DFT results

- TiCrCN [R3m], under biaxial strain of -2% in the (0001) plane: PBEsol (remark: not the ground state) lattice strain Δd/d0 of the (0001) planes 1.162 %
- ordered Si0.5Sn0.25Ge0.25 [P31m], under biaxial strain of -2% in the (0001) plane: PBEsol lattice strain Δd/d0 of the (0001) planes 0.776 %
- LaAgOS [P3m1], -0.8% biaxial strain in the (0001) plane: PBE lattice strain Δd/d0 of the (0001) planes 0.247 %
- CuPt-type In0.5Al0.5P, under biaxial strain of -1.5% in the (0001) plane: PBE lattice strain Δd/d0 of the (0001) planes 0.820 %